[GLLB-SC] oxammite ((NH4)2C2O4·H2O): calculated difference between the direct and fundamental band gaps (GLLB-SC) = 0.00 eV
[GLLB-SC] monoclinic K12Cd6Te11 (Cm, No. 8): calculated difference between the direct and fundamental band gaps (GLLB-SC) = 0.00 eV
[GLLB-SC] orthorhombic ordered Mg0.25Zn0.75O (Pmn21, No. 31): calculated difference between the direct and fundamental band gaps (GLLB-SC) = 0.00 eV
[GLLB-SC] tetragonal Bi2O2Te (I4/mmm, No. 139): calculated difference between the direct and fundamental band gaps (GLLB-SC) = 1.19 eV
[GLLB-SC] rhombohedral NaSbTe2 (R-3m, No. 166): calculated difference between the direct and fundamental band gaps (GLLB-SC) = 0.26 eV
[GLLB-SC] defect chalcopyrite ZnIn2Se4: calculated difference between the direct and fundamental band gaps (GLLB-SC) = 0.00 eV
[GLLB-SC] ZrSiO4 (I41/amd): calculated difference between the direct and fundamental band gaps (GLLB-SC) = 0.29 eV
[GLLB-SC] Cs4Rb2MgV2O8Te (P-3m1): calculated difference between the direct and fundamental band gaps (GLLB-SC) = 0.03 eV
[GLLB-SC] CaO: calculated difference between the direct and fundamental band gaps (GLLB-SC) = 0.30 eV